DFT results

Al4 Co1 Ir2 Ni1 (P4mm, No. 99) by rVV10 (remark: doubtful: it includes the strain energy of another functional's geometry) -> ΔE_f -0.8 eV atom⁻¹
Hf2 Se10 Sn3 (C2/m, No. 12) by LDA -> density of electronic states g(E) within roughly 0.4 eV on either side of the Fermi level 0.283 states/eV per atom
Cl6 Sn1 Zn1 (P312, No. 149) by WC -> average volume per atom 22 Å³/atom
Hf1 Se2 Sn2 Te6 Zr1 (Pm, No. 6) by rev-vdW-DF2 -> calculated E_g 0.0 eV
Ga2 Ni1 (P4/mmm, No. 123) by MACE-MPA-0 (machine-learned potential) -> elastic stiffness coefficient c44 38.15 GPa, Poisson's ratio (Voigt–Reuss–Hill average) 0.312, polycrystalline longitudinal elastic wave velocity v_l 4.598 km/s, v_t (polycrystal) 2.404 km/s, θ_D from elastic constants 320.7 K
HgHO (C2/m) by HSE06+D3(BJ) -> calculated E_g 0.7 eV
In2 Ir1 (Fm-3m, No. 225) by PBEsol -> ΔE_f -0.2 eV atom⁻¹
Bi1 Fe1 O6 Sn1 Sr1 (R3, No. 146) by HSE06 (remark: not the ground state) -> magnetic moment 0.5 μ_B/atom
Mo2 S2 Se4 W1 (Cm, No. 8), biaxial ε_∥ = -2.4%, (001) plane by GFN1-xTB (tight binding) (remark: doubtful: it relaxed to a cell whose proportions differ from the given one's by over 8%) -> ΔE vs. the undeformed cell 7.947 meV atom⁻¹, mean biaxial stress (tension positive) -3.131 GPa
Nb4 W1 (I4/m, No. 87) by TM -> density of electronic states g(E) within roughly 0.2 eV on either side of the Fermi level 1.185 states/eV per atom
Ag3Sb2 (Ibam) by HSE06 -> calculated E_g 0.0 eV
Fe2 Mn3 Ni1 Pt2 (Pmm2, No. 25) by PBEsol+DMFT -> largest lasting magnetic moment of any d shell in the paramagnetic regime 3.720 Bohr magnetons, largest equal-time local magnetic moment of any d shell 3.856 Bohr magnetons